[DFT-r2SCAN] Y2Ir9B6 [P6/mmm]: electronic DOS at the Fermi energy = 0.21 per eV per atom
[DFT-r2SCAN] Rh2GaP [P21/c]: electronic DOS at the Fermi energy = 0.34 per eV per atom
[r2SCAN+rVV10] Ca6Sb3O2 [I4/mmm]: electronic DOS at the Fermi energy = 0.43 per eV per atom
[DFT-r2SCAN] Zr2Cr3Ru [Cmcm]: electronic DOS at the Fermi energy = 0.63 per eV per atom
[DFT-r2SCAN] Ba3Sr6Zn [P-3m1]: electronic DOS at the Fermi energy = 0.64 per eV per atom
[DFT-r2SCAN] Sr2Ir5Si4 [Fmmm]: electronic DOS at the Fermi energy = 0.39 per eV per atom
[DFT-r2SCAN] Sr2ZrIrO6 [P21/c]: electronic DOS at the Fermi energy = 0.36 per eV per atom
[DFT-r2SCAN] La8Ga2Sn [C2/m]: electronic DOS at the Fermi energy = 0.84 per eV per atom
[DFT-r2SCAN] Y6IrCu5 [Cmmm]: electronic DOS at the Fermi energy = 0.64 per eV per atom
[DFT-r2SCAN] Ca3Au3Ga8 [C2/m]: electronic DOS at the Fermi energy = 0.27 per eV per atom
[DFT-r2SCAN] IrZn2 [I4/mmm]: electronic DOS at the Fermi energy = 0.23 per eV per atom
[DFT-r2SCAN] CoZn7 [Fm-3m]: electronic DOS at the Fermi energy = 0.39 per eV per atom
[DFT-r2SCAN] Zr5PdBi3 [P63/mcm]: electronic DOS at the Fermi energy = 0.62 per eV per atom
[DFT-r2SCAN] CrFeRh2 [Pmmm]: electronic DOS at the Fermi energy = 0.57 per eV per atom
[DFT-r2SCAN] RbTe2O6 [Fd-3m]: electronic DOS at the Fermi energy = 0.036 per eV per atom
[DFT-r2SCAN] YRh4Sn [F-43m]: electronic DOS at the Fermi energy = 0.78 per eV per atom